DFT results

A Ga atom (bonded to 4 O; 3.79 Å from the defect) at an O vacancy holding one H (charge -1; as H on metal; the missing O was bonded to 3 Ga; nearest metals Ga at 1.4 Å, Zn at 2.0 Å, Ga at 2.3 Å, Zn at 3.0 Å and Ga at 3.2 Å) in amorphous 1:2:1 indium-gallium-zinc oxide was studied in LAK on r2SCAN geometries (remark: such values missed their lab check; a learned potential made the glass; metals trap two of the electrons, and in HSE06 such forms are almost never as stable as charge +1; the sign means little, as η is near 1), where its quadrupole coupling C_Q of ⁷¹Ga equals -10.3 MHz.
Within HSE06 on r2SCAN geometries, a Ga atom (bonded to 4 O; 3.24 Å from the defect) at an O vacancy (charge 0; the missing O was bonded to 2 In and 1 Zn; nearest metals Zn at 1.7 Å, In at 1.8 Å, In at 2.3 Å, Ga at 3.2 Å and Ga at 3.2 Å) in amorphous InGaZnO4 (cooled at 270 K/ps) (remark: such values missed their lab check; a learned potential made the glass) is found to have a quadrupole coupling C_Q of ⁷¹Ga of 22.7 MHz.
A Ga atom (bonded to 4 O at 1.81 to 1.91 Å) in amorphous In-Ga-Zn oxide (In:Ga:Zn = 1:1:4) (defect-free, quenched sample 2) was studied in r2SCAN with semicore states (remark: such values missed their lab check; a learned potential made the glass), where its quadrupole coupling C_Q of ⁷¹Ga equals 13.3 MHz.
Within LAK on r2SCAN geometries, a Ga atom (bonded to 5 O at 1.90 to 1.97 Å) in amorphous Ga2O3 (defect-free, quenched sample 1) (remark: such values missed their lab check; a learned potential made the glass) is found to have a quadrupole coupling C_Q of ⁷¹Ga of -11.9 MHz.